formula & system & functional & remark & result \\
\hline
methylated amorphous SiO$_2$ as a model for SiOCH, with 2.8 Si–CH$_3$ nm⁻² and 1.4 OH nm⁻² & tris(dimethylamino)silane adsorbed, supercell area of 1.45 nm² & transition-state theory on HSE06-D3(BJ)//r2SCAN+rVV10 & not checked against measurements; one patch of a glass that a learned potential made; the slab may have a lower form & activation energy of non-dissociative desorption at 250 °C (Arrhenius) 0.82 eV; base-10 logarithm of the rate constant for desorption of the intact molecule in s⁻¹ at 150 °C 8.7; base-10 logarithm of the rate constant for desorption of the intact molecule in s⁻¹ at 250 °C 10.6; base-10 logarithm of the rate constant for desorption of the intact molecule in s⁻¹ at 350 °C 11.9; base-10 logarithm of the rate constant for desorption of the intact molecule in s⁻¹ at 450 °C 12.8 \\
bare (110) face of tungsten & MoOF4 adsorbed on a full inhibitor layer of bis(dimethylamino)dimethylsilane (bound by SiMe2(NMe2)2 → SiC4H12N* + C2H6N*; 1.3 per nm²), less one molecule per cell,, supercell area of 1.48 nm² & transition-state theory on rev-vdW-DF2//r2SCAN+rVV10 & not checked against measurements; with estimated vibrations & activation energy of non-dissociative desorption at 400 °C (Arrhenius) 3.93 eV; base-10 logarithm of the rate constant for desorption of the intact molecule in s⁻¹ at 250 °C -19.4; base-10 logarithm of the rate constant for desorption of the intact molecule in s⁻¹ at 400 °C -10.9; base-10 logarithm of the rate constant for desorption of the intact molecule in s⁻¹ at 550 °C -5.6 \\
NH$_2$/NH-terminated amorphous Si$_3$N$_4$ (4.3 NH$_2$/nm², 4.3 NH/nm²) & bis(acetylacetonato)dioxomolybdenum adsorbed on a full inhibitor layer of acetic acid (bound by AcOH + NH2* → C2H3O2* + NH3; 4.3 per nm²), supercell area of 1.16 nm² & transition-state theory on r2SCAN+rVV10 & not checked against measurements; one patch of a glass that a learned potential made; the slab has a lower form; with estimated vibrations & activation energy of non-dissociative desorption at 250 °C (Arrhenius) 0.92 eV; log10 of the prefactor of molecular desorption in s⁻¹ at 250 °C 18.6; base-10 logarithm of the rate constant for desorption of the intact molecule in s⁻¹ at 150 °C 7.5; base-10 logarithm of the rate constant for desorption of the intact molecule in s⁻¹ at 250 °C 9.7; base-10 logarithm of the rate constant for desorption of the intact molecule in s⁻¹ at 350 °C 11.1 \\
bare (110) face of molybdenum & tricarbonyl(cycloheptatriene)molybdenum adsorbed on a full inhibitor layer of aniline (bound by aniline → C6H6N* + ½ H2; 2.6 per nm²), supercell area of 1.54 nm² & transition-state theory on optB88-vdW//r2SCAN+rVV10 & not checked against measurements; its electronic state is in doubt; with estimated vibrations & activation energy of non-dissociative desorption at 250 °C (Arrhenius) 0.71 eV; base-10 logarithm of the rate constant for desorption of the intact molecule in s⁻¹ at 150 °C 9.5; base-10 logarithm of the rate constant for desorption of the intact molecule in s⁻¹ at 250 °C 11.1; base-10 logarithm of the rate constant for desorption of the intact molecule in s⁻¹ at 350 °C 12.2 \\
bare (111) face of copper & RuO4 adsorbed on a full inhibitor layer of acetylacetone (enol) (bound by Hacac → C5H7O2* + ½ H2; 2.7 per nm²), supercell area of 1.48 nm² & transition-state theory on optB88-vdW//r2SCAN+rVV10 & not checked against measurements; the inhibitors move aside, over an unknown barrier; with estimated vibrations & activation energy of non-dissociative desorption at 250 °C (Arrhenius) 3.14 eV; base-10 logarithm of the rate constant for desorption of the intact molecule in s⁻¹ at 150 °C -20.4; base-10 logarithm of the rate constant for desorption of the intact molecule in s⁻¹ at 250 °C -13.2; base-10 logarithm of the rate constant for desorption of the intact molecule in s⁻¹ at 350 °C -8.4 \\
clean Ge(100)-p(2×2) with buckled dimers & methylsilane adsorbed, supercell area of 1.28 nm² & transition-state theory on optB88-vdW//r2SCAN+rVV10 & not checked against measurements & activation energy of non-dissociative desorption at 250 °C (Arrhenius) 0.39 eV; base-10 logarithm of the rate constant for desorption of the intact molecule in s⁻¹ at 150 °C 10.8; base-10 logarithm of the rate constant for desorption of the intact molecule in s⁻¹ at 250 °C 11.7; base-10 logarithm of the rate constant for desorption of the intact molecule in s⁻¹ at 350 °C 12.3; base-10 logarithm of the rate constant for desorption of the intact molecule in s⁻¹ at 450 °C 12.7 \\
clean TiN (100) facet & 1-hexyne adsorbed, supercell area of 1.16 nm² & transition-state theory on rev-vdW-DF2//r2SCAN+rVV10 & not checked against measurements & activation energy of non-dissociative desorption at 250 °C (Arrhenius) 0.76 eV; base-10 logarithm of the rate constant for desorption of the intact molecule in s⁻¹ at 150 °C 9.9; base-10 logarithm of the rate constant for desorption of the intact molecule in s⁻¹ at 250 °C 11.7; base-10 logarithm of the rate constant for desorption of the intact molecule in s⁻¹ at 350 °C 12.8 \\
bare Ru(0001) & bis(ethylcyclopentadienyl)ruthenium adsorbed on a full inhibitor layer of trichloro(propyl)silane (bound by Si(nPr)Cl3 → SiC3H7Cl* + 2 Cl*; 1.3 per nm²), 1.57 nm² cell & transition-state theory on r2SCAN+rVV10 & not checked against measurements; with estimated vibrations & activation energy of non-dissociative desorption at 250 °C (Arrhenius) 1.98 eV; log10 of the prefactor of molecular desorption in s⁻¹ at 250 °C 18.5; base-10 logarithm of the rate constant for desorption of the intact molecule in s⁻¹ at 150 °C -5.1; base-10 logarithm of the rate constant for desorption of the intact molecule in s⁻¹ at 250 °C -0.6; base-10 logarithm of the rate constant for desorption of the intact molecule in s⁻¹ at 350 °C 2.5 \\
a-HfO$_2$ with an OH site density of 6.7 sites/nm² & HfCl4 adsorbed on a full inhibitor layer of butanethiol (bound by BuSH + OH* → C4H9S* + H2O; 3.3 per nm²), less one molecule per cell,, supercell area of 1.19 nm² & transition-state theory on rev-vdW-DF2//r2SCAN+rVV10 & not checked against measurements; one patch of a glass that a learned potential made; with estimated vibrations & activation energy of non-dissociative desorption at 250 °C (Arrhenius) 1.50 eV; base-10 logarithm of the rate constant for desorption of the intact molecule in s⁻¹ at 150 °C -0.8; base-10 logarithm of the rate constant for desorption of the intact molecule in s⁻¹ at 250 °C 2.7; base-10 logarithm of the rate constant for desorption of the intact molecule in s⁻¹ at 350 °C 5.0 \\
a-Al$_2$O$_3$ with an OH site density of 7.2 sites/nm² & PH3 adsorbed, supercell area of 1.11 nm² & transition-state theory on HSE06-D3(BJ)//r2SCAN+rVV10 & not checked against measurements; includes a surface proton's move; one patch of a glass that a learned potential made; the slab has a lower form & activation energy of non-dissociative desorption at 250 °C (Arrhenius) 0.46 eV; base-10 logarithm of the rate constant for desorption of the intact molecule in s⁻¹ at 150 °C 9.2; base-10 logarithm of the rate constant for desorption of the intact molecule in s⁻¹ at 250 °C 10.3; base-10 logarithm of the rate constant for desorption of the intact molecule in s⁻¹ at 350 °C 11.0; base-10 logarithm of the rate constant for desorption of the intact molecule in s⁻¹ at 450 °C 11.5 \\
amorphous MoO$_3$ with 4.1 × 10¹⁴ OH/cm² (model of Mo native oxide) & bis(ethylcyclopentadienyl)ruthenium adsorbed, supercell area of 1.46 nm² & transition-state theory on rev-vdW-DF2//r2SCAN+rVV10 & not checked against measurements; an electron probably moves on adsorption; its electronic state is in doubt; one patch of a glass that a learned potential made; the adsorbed molecule is an ion & activation energy of non-dissociative desorption at 250 °C (Arrhenius) 1.05 eV; base-10 logarithm of the rate constant for desorption of the intact molecule in s⁻¹ at 150 °C 4.2; base-10 logarithm of the rate constant for desorption of the intact molecule in s⁻¹ at 250 °C 6.6; base-10 logarithm of the rate constant for desorption of the intact molecule in s⁻¹ at 350 °C 8.2; base-10 logarithm of the rate constant for desorption of the intact molecule in s⁻¹ at 450 °C 9.3 \\
Si(100)-(2×1) with H-Si-Si-H surface dimers (one H per dimer atom) & MoCl5 adsorbed on a full inhibitor layer of butylphosphonic acid (bound by BuPO3H2 + H* → PC4H10O3* + H2; 5.1 per nm²), less one molecule per cell,, supercell area of 1.18 nm² & transition-state theory on optB88-vdW//r2SCAN+rVV10 & not checked against measurements; with estimated vibrations & activation energy of non-dissociative desorption at 400 °C (Arrhenius) 0.74 eV; base-10 logarithm of the rate constant for desorption of the intact molecule in s⁻¹ at 250 °C 9.4; base-10 logarithm of the rate constant for desorption of the intact molecule in s⁻¹ at 400 °C 11.0; base-10 logarithm of the rate constant for desorption of the intact molecule in s⁻¹ at 550 °C 12.0 \\